Computed values

With r2SCAN+rVV10 with HSE06 band edges, we obtain for a platinum silicide (101) [Pnma]/GST(0001) [P-3m1] stack (remark: this method failed a lab check: a barrier's change between two metals on one substrate) an electron barrier of 0.0683 eV and a hole barrier of 0.264 eV.
Calculations on monolayer HfS2 on Bi(0001) with r2SCAN+rVV10 with HSE06 band edges (remark: this method failed a lab check: a barrier's change between two contacts, against spectra) yield an electron barrier of 0.228 eV and a hole barrier of 1.83 eV.